Computed values

zinc at a Σ7 (321)[-111] symmetrical tilt grain boundary in face-centered cubic copper, dopant on Cu site, 4.18 dopant atoms/nm² by r²SCAN → shortest Zn-Cu distance 2.50 Å, Bader charge of the Zn solute 0.32 e, expansion normal to the boundary, relative to the clean one 0.07 Å